Calculated properties

1. bare Mo(110), N atom (in C8H20N2Si; bonded to 2 C and Si, and to Mo of the surface) of reacted SiH2(NEt2)2 (split into C8H21N2Si (on Mo) and H (on Mo)), coverage 0.65 per nm²: r²SCAN on r²SCAN+rVV10 geometries (remark: other products may be lower) net Bader charge of the nitrogen atom in the ground state -1.44 e, N Bader charge (core-hole state, incl. hole charge) -1.31 e, ΔN$_{Bader}$ of the adsorbate (core-hole state minus ground state, overestimates charge transfer) 0.73
2. fluorinated monoclinic HfO$_{2}$($\bar{1}$11) surface (18.3 F/nm²), N atom (bonded to 2 C and Hf, and to Hf of the surface) of intact adsorbed HfCp(NMe2)3, coverage 0.76 per nm²: r²SCAN on r²SCAN+rVV10 geometries (remark: the surface is metastable, as it has a lower form; a bond of the surface opens) net Bader charge of the nitrogen atom in the ground state -1.30 e, N Bader charge (core-hole state, incl. hole charge) -1.21 e, ΔN$_{Bader}$ of the adsorbate (core-hole state minus ground state, overestimates charge transfer) 0.22
3. α-cristobalite SiO$_{2}$(101) surface with 4.9 NH$_{2}$ groups per nm², N atom (in C6H18N3Zr; bonded to 2 C and Zr; one of 3 alike) of the adsorbed product of the step N-H* + Zr(NMe2)4 → N-Zr(NMe2)3* + HNMe2, coverage 0.61 per nm²: r²SCAN on r²SCAN+rVV10 geometries (remark: one of several forms of this termination; the surface is metastable, as it has a lower form; the product may have lower forms) net Bader charge of the nitrogen atom in the ground state -1.30 e, N Bader charge (core-hole state, incl. hole charge) -1.21 e, ΔN$_{Bader}$ of the adsorbate (core-hole state minus ground state, overestimates charge transfer) 0.14, spread of initial-state N 1s binding-energy shifts over like sites (maximum minus minimum) 0.38 eV
4. bare NiSi(010), in the setting Pnma, whose b is the shortest axis, N atom (bonded to 2 C and Hf, and to Si of the surface; one of 2 alike) of intact adsorbed Hf(NEtMe)4, coverage 0.44 per nm²: r²SCAN on r²SCAN+rVV10 geometries (remark: the thin slab distorts; the surface is metastable, as it has a lower form) net Bader charge of the nitrogen atom in the ground state -1.48 e, N Bader charge (core-hole state, incl. hole charge) -1.32 e, ΔN$_{Bader}$ of the adsorbate (core-hole state minus ground state, overestimates charge transfer) 0.49, spread of initial-state N 1s binding-energy shifts over like sites (maximum minus minimum) 0.14 eV